First-principles data

| formula | space group | functional | ρ [g/cm3] | ΔE vs. competing phases [meV/atom] | atomisation energy per atom [eV/atom] |
|---|---|---|---|---|---|
| PbBi4Si5O18 | Pm | DFT-r2SCAN | 6.01 | 53 | 5.26 |
| langbeinite-type Cs2Mg2W3O12 | - | DFT-r2SCAN | 5.41 | -2 | 5.86 |